Calculated properties

* ZrSi$_{2}$/Si (001) interface, with S segregation: r2SCAN with HSE06 band edges (remark: this method failed its lab check) electron barrier 0.40 eV, hole barrier 0.72 eV
* cubic LaPb$_{3}$ (100)/trirutile-type MgTa$_{2}$O$_{6}$ (101) contact: r2SCAN+rVV10 with HSE06 band edges (remark: this method failed a lab check: a barrier's change between two metals on one substrate) electron barrier 0.45 eV, hole barrier 3.99 eV
* LaZn on α-Ga2O3(0001): r2SCAN with HSE06 band edges (remark: this method failed its lab check) electron barrier -0.02 eV, hole barrier 4.64 eV
* TaRu/α-Ga$_{2}$O$_{3}$ (0001) interface: r2SCAN with HSE06 band edges (remark: this method failed its lab check) electron barrier 0.13 eV, hole barrier 4.49 eV
* SnO$_{2}$ (110)–Os (0001) interface: r2SCAN+rVV10 with HSE06 band edges electron barrier -0.04 eV
* cubic NbN (100)/SiC (100) [F$\bar{4}$3m] contact: r2SCAN+rVV10 with HSE06 band edges (remark: this method failed a lab check: a barrier's change between two metals on one substrate) electron barrier 1.01 eV, hole barrier 1.22 eV
* VP4 on In2AsP(001): r2SCAN with HSE06 band edges (remark: this method failed its lab check) electron barrier 0.04 eV, hole barrier 0.71 eV
* CoGa$_{3}$/InAs (110) interface: r2SCAN with HSE06 band edges (remark: this method failed its lab check) electron barrier -0.37 eV, hole barrier 0.62 eV
* tetragonal TiSb$_{2}$ (112)/trigonal CaZn$_{2}$P$_{2}$ (0001) contact: r2SCAN+rVV10 with HSE06 band edges (remark: this method failed a lab check: a barrier's change between two metals on one substrate) electron barrier 0.87 eV, hole barrier 0.62 eV
* RuSb/ZnO (000$\bar{1}$) interface: r2SCAN with HSE06 band edges (remark: this method failed its lab check) electron barrier 0.27 eV, hole barrier 2.23 eV
* tetragonal Ti$_{5}$Te$_{4}$ (100)/cubic Sc$_{4}$C$_{3}$ (110) contact: r2SCAN+rVV10 with HSE06 band edges (remark: this method failed a lab check: a barrier's change between two metals on one substrate) electron barrier 0.85 eV, hole barrier 0.11 eV
* YPt$_{2}$/diamond (110) interface: r2SCAN with HSE06 band edges (remark: this method failed its lab check) electron barrier 4.09 eV, hole barrier 1.21 eV